| Formula | Space group | Functional | Fröhlich hole–LO-phonon coupling constant α | Fröhlich polaron binding energy for holes [meV] | Effective mass of the large hole polaron [m₀] | Average energy of the polar LO modes [meV] | ε$_∞$ (polaron model input) | ε$_{static}$ (polaron model input) |
|---|---|---|---|---|---|---|---|---|
| Rh3(AsO4)(PO4)2 | Cmcm | r2SCAN meta-GGA | 1.24 | 113.2 | 2.348 | 90 | 5.09 | 8.0 |